Computed values

1. VAg₄ (C2/m): PBEsol bulk modulus B 120 GPa
2. Cu₂PbTe₃ (Imm2): PBEsol bulk modulus B 50 GPa
3. VCo₃Ga₄ (P4/mmm): MACE-MPA-0 (machine-learned potential) bulk modulus B 159 GPa
4. Ti₃V₃C₂N₄ (P3m1): PBEsol bulk modulus B 311 GPa
5. TiVMo2N2 (Imm2): PBEsol bulk modulus B 268 GPa
6. AuGaSe2 (P42/m): PBEsol bulk modulus B 10 GPa
7. In₄Se₃S (Pm): HSE06+D3(BJ) bulk modulus B 33 GPa
8. BaCdOSe (P6₃mc): SevenNet-0 (machine-learned potential) bulk modulus B 48 GPa
9. CdInPTe (R3m): PET-OMAD-S (machine-learned potential) bulk modulus B 51 GPa
10. BaCo2B2 (I4/mmm): PBEsol bulk modulus B 106 GPa
11. Sc₃Ni₂Ga (P4/mmm): HSE06 bulk modulus B 102 GPa
12. Ba₂ZnCdSn₂ (C2/m): MACE-MPA-0 (machine-learned potential) bulk modulus B 31 GPa
13. Ag₂CdGeS₂Se₂ (C2): PET-MAD-S 1.6 (machine-learned potential) bulk modulus B 50 GPa
14. La₃GeS₂ (P3̄m1): PBEsol bulk modulus B 73 GPa
15. Ra2AsI (R-3m): rev-vdW-DF2 bulk modulus B 25 GPa
16. Pd₂InGa (P4/mmm): HISS bulk modulus B 145 GPa
17. CaBi₂ZrO₆ (R3̄): SG4 bulk modulus B 84 GPa
18. MgPtPdAl (F4̄3m): PBEsol bulk modulus B 153 GPa
19. Li₄AuNI₂ (Immm): PET-MAD-S 1.6 (machine-learned potential) bulk modulus B 29 GPa
20. PrIrPt (Imma): SevenNet-l3i5 (machine-learned potential) bulk modulus B 163 GPa
21. HfZr₃W₄N₄ (I4mm): HSE06 bulk modulus B 284 GPa
22. Na₂CdZn₃AlGaS₈ (P1): MACE-MPA-0 (machine-learned potential) bulk modulus B 52 GPa
23. Ba₂NCl (R3̄m): PET-OMAD-S (machine-learned potential) bulk modulus B 40 GPa
24. KRbGa₂Te₄ (I422): LDA bulk modulus B 24 GPa